Task: estimate the SG4 result for cubic FeMnNbZr (F-43m, No. 216).
Answer: calculated energy gap 0.0 eV

Task: estimate the r2SCAN+rVV10 result for tetragonal PdVTa (P4mm, No. 99) (at 1.5 GPa).
Answer: calculated energy gap 0.0 eV

Q: What does OFR2 give for PbSiGe2 (Amm2) (+1.6% uniaxial strain along [100])?
A: The calculated energy gap is 0.0 eV.

Q: What does HSE06 give for tetragonal Ir<sub>2</sub>UGe<sub>2</sub> (I4/mmm, No. 139) (+3% biaxial strain in the (001) plane, other dimensions held) (remark: not the ground state)?
A: The calculated energy gap is 0.0 eV.

Q: What does HSE06 give for tetragonal CoZnS<sub>2</sub> (P-4m2, No. 115)?
A: The calculated energy gap is 2.8 eV.

Task: estimate the BEEF-vdW result for rhombohedral ordered Cd<sub>0.75</sub>Zn<sub>0.25</sub>S<sub>0.75</sub>Se<sub>0.25</sub> (R3m, No. 160).
Answer: calculated energy gap 0.0 eV

Task: estimate the HSE06 result for rhombohedral CdK<sub>2</sub>Cs<sub>2</sub>AsP (R-3m, No. 166) (R-3m order with 0% unlike pairs).
Answer: calculated energy gap 1.2 eV

Task: estimate the HSE06 result for cubic SnNiTi (F-43m, No. 216) (on the lattice of ZrNiSn).
Answer: calculated energy gap 0.5 eV

Q: What does HSE06 give for Ca2LaLuCu2Se6 (Pm)?
A: The calculated energy gap is 1.4 eV.

Q: What does DD-RSH-CAM give for monoclinic Na<sub>4</sub>HClBr<sub>2</sub> (P2/m, No. 10)?
A: The calculated energy gap is 6.4 eV.

Task: estimate the HSE06 result for rhombohedral ordered Hg<sub>0.6</sub>Cd<sub>0.4</sub>Se (R-3m, No. 166).
Answer: calculated energy gap 0.0 eV

Task: estimate the B3LYP result for monoclinic ordered GeSb<sub>2</sub>Se<sub>0.5</sub>Te<sub>3.5</sub> (Pm, No. 6) (+3.38% shear strain between [010] and [001]) (remark: doubtful).
Answer: calculated energy gap 0.8 eV

Q: What does HSEsol give for La2AsN (P4/mmm) (+2.4% uniaxial strain along [110], other dimensions held) (remark: doubtful: the gap is so narrow that the bands may be crossed or inverted)?
A: The calculated energy gap is 0.1 eV.

Q: What does HISS give for orthorhombic FeCeGe<sub>2</sub> (Cmcm, No. 63)?
A: The calculated energy gap is 0.0 eV.

Task: estimate the HSE06+D3 result for hexagonal MoSe<sub>2</sub> (P-6m2, No. 187) (at 4 GPa).
Answer: calculated energy gap 1.2 eV
As measured, MoSe2 (2H, P63/mmc) at ambient pressure has a band gap of 1.1 eV (indirect, bulk).

Task: estimate the vdW-DF result for monoclinic Al<sub>5</sub>Cu<sub>2</sub>NiRh<sub>2</sub> (Cm, No. 8).
Answer: calculated energy gap 0.0 eV

Task: estimate the GW (G₀W₀@r2SCAN) result for monoclinic CCl<sub>3</sub>F<sub>3</sub>Ge (C2/m, No. 12).
Answer: calculated energy gap 8.7 eV

Task: estimate the MS-PBEl result for Sc4PtZnAlGa (R3m).
Answer: calculated energy gap 0.0 eV

Q: What does LAK give for rhombohedral Zr<sub>3</sub>PtS<sub>6</sub>Se<sub>2</sub> (R-3m, No. 166) (+0.8% uniaxial strain along [0001])?
A: The calculated energy gap is 0.7 eV.

Q: What does r2SCAN give for YPb3 (Pm-3m) (on the lattice of CaPb3)?
A: The calculated energy gap is 0.0 eV.
Measurements on unstrained YPb3 (L1_2, Pm-3m) find a band gap of 0 eV (a metal, no gap).

Q: What does r2SCAN give for orthorhombic W<sub>2</sub>NbCN<sub>2</sub> (Amm2, No. 38) (-1% uniaxial strain along [100])?
A: The calculated energy gap is 0.0 eV.

Task: estimate the PBEsol result for monoclinic Rh<sub>2</sub>MnSe<sub>4</sub> (C2/m, No. 12) (on the lattice of CoRh2Se4).
Answer: calculated energy gap 0.0 eV

Task: estimate the r2SCAN+rVV10 result for monoclinic PbC<sub>2</sub>O<sub>4</sub> (C2/c, No. 15).
Answer: calculated energy gap 3.1 eV

Q: What does PBEsol+DMFT give for TiSTe (R-3m)?
A: The calculated energy gap is 0.0 eV.